First-principles data

When trimethylindium adsorbed on a full inhibitor layer of aniline (bound by aniline + OH* → C6H6N* + H2O; 4.2 per nm²) on amorphous HfO2 with 6.7 OH per nm² (1.19 nm² cell) is calculated with transition-state theory on ωB97M-V//r2SCAN+rVV10 (remark: not checked against measurements; one patch of a glass that a learned potential made; with estimated vibrations), the E_a(molecular desorption, 250 °C) in the Arrhenius rate law is 0.61 eV, the log10 of the rate coefficient for molecular desorption in s⁻¹ at 150 °C is 9.0, the log10 of the rate coefficient for molecular desorption in s⁻¹ at 250 °C is 10.4 and the log10 of the rate coefficient for molecular desorption in s⁻¹ at 350 °C is 11.4. When tricarbonyl(trimethylenemethane)ruthenium adsorbed on a full inhibitor layer of (dimethylamino)dimethyl(3,3,3-trifluoropropyl)silane (bound by SiMe2(C2H4CF3)(NMe2) + H* → SiC5H10F3* + C2H7N; 2.1 per nm²), less one molecule per cell, on amorphous SiO₂ surface bearing 4.1 OH groups per nm² (1.45 nm² periodic slab model) is calculated with transition-state theory on ωB97M-V//r2SCAN+rVV10 (remark: not checked against measurements; one patch of a glass that a learned potential made; the slab has a lower form; with estimated vibrations), the E_a(molecular desorption, 250 °C) in the Arrhenius rate law is 0.64 eV, the log10 of the rate coefficient for molecular desorption in s⁻¹ at 150 °C is 10.0, the log10 of the rate coefficient for molecular desorption in s⁻¹ at 250 °C is 11.4 and the log10 of the rate coefficient for molecular desorption in s⁻¹ at 350 °C is 12.4. We ran transition-state theory on rev-vdW-DF2//r2SCAN+rVV10 on the reaction Ru(tmm)(CO)3 → Ru(tmm)(CO)2* + CO* (Ru(tmm)(CO)3 = tricarbonyl(trimethylenemethane)ruthenium) at a full inhibitor layer of butanal (bound by butanal → C4H7O* + ½ H2; 6.1 per nm²), less one molecule per cell, on clean (0001) facet of Co (1.47 nm² supercell, gas pressure 10 Pa) (remark: not checked against measurements; a spectator ligand has slipped on or left its metal; from a constrained structure, not a true saddle; the inhibitors move aside, over an unknown barrier; the product can fall back, so it assumes a further step that takes 1 s; the reference layer relaxed to a lower form; the top may be a constrained point on the way into the layer; with estimated vibrations) and found that its log10 of the site-normalised net rate (s⁻¹) at 150 °C, parallel reactions not considered is -31.9, its log10 of the site-normalised net rate (s⁻¹) at 250 °C, parallel reactions not considered is -26.1 and its log10 of the site-normalised net rate (s⁻¹) at 350 °C, parallel reactions not considered is -22.2. When the reaction RuO4 → RuO3* + O* at a full inhibitor layer of benzenethiol (bound by PhSH → C6H5S* + ½ H2; 1.9 per nm²), less one molecule per cell, on bare Ru(0001) (1.57 nm² cell) is calculated with rev-vdW-DF2//r2SCAN+rVV10 (remark: not checked against measurements; from a constrained structure, not a true saddle; its electronic state is in doubt), the transition-state energy relative to the separated reactants is -4.58 eV and the increase in TS energy caused by the inhibitor, relative to the uninhibited surface, each at its best site is -0.04 eV.